First-principles data

Formula	Space group	Functional	Remark	Surface energy σ [J/m^2]
triclinic Sc₁₅MnGdBa₁₅O₄₀(101̄) surface	P1	r²SCAN	may be polar	1.02